Q: What does HSE06 give for ZnHf$_2$N (space group P6$_3$/mmc)?
A: The lowest optical phonon frequency at Γ (imaginary shown as negative) is 47.83 1/cm.

Q: What does r2SCAN give for ordered Hg$_{0.5}$Zn$_{0.5}$C$_2$N$_2$S$_2$ (space group I$\bar{4}$)?
A: The lowest optical phonon frequency at Γ (imaginary shown as negative) is 31.47 1/cm, the mean electronic dielectric constant ε$_∞$ is 3.377, the orientationally averaged refractive index in the long-wavelength limit is 1.838 and the double refraction (n$_e$ − n$_o$) is -0.183.

Task: estimate the PET-OMat-S (machine-learned potential) result for SnYZn$_2$N (space group P4/mmm).
Answer: E$_{form}$ -0.31 eV atom⁻¹

Q: What does HSE06 give for AuCuGa2O4 (space group P-6m2) (at 8 GPa)?
A: The calculated direct band gap is 2.748 eV.

Task: estimate the PET-OMAD-S (machine-learned potential) result for ordered Sc$_{0.5}$In$_{0.5}$N (space group R$\bar{3}$m).
Answer: volume 11.8 Å³/atom

Q: What does r2SCAN give for InZn$_2$AgS$_4$ (space group I$\bar{4}$2m)?
A: The electron effective mass is 0.17 mₑ.

Q: What does r2SCAN give for TaGe (space group P3m1) (remark: doubtful: it relaxed to a cell whose proportions differ from the given one's by over 8%)?
A: The volume is 17.8 Å³/atom.

Task: estimate the PBEsol result for In$_2$S$_2$Se (space group Immm) (remark: doubtful).
Answer: mean electronic dielectric constant ε$_∞$ 12.18 and orientationally averaged refractive index in the long-wavelength limit 3.490

Task: estimate the HSEsol result for Al$_2$PtRh (space group Cmmm) (remark: without LO-TO splitting).
Answer: highest optical phonon frequency at Γ 352 1/cm

Task: estimate the PET-OMAD-S (machine-learned potential) result for Pd$_2$Cu (space group I4/mmm).
Answer: bulk modulus K 179 GPa

Task: estimate the PBEsol result for In3GaP3As (space group R3m) (remark: without LO-TO splitting).
Answer: highest optical phonon frequency at Γ 351 1/cm

Q: What does PET-OMat-S (machine-learned potential) give for InCu$_2$Ta (space group Fm$\bar{3}$m) ((110)-plane biaxial strain: +2%)?
A: The lowest optical phonon frequency at Γ (imaginary shown as negative) is 121.8 1/cm.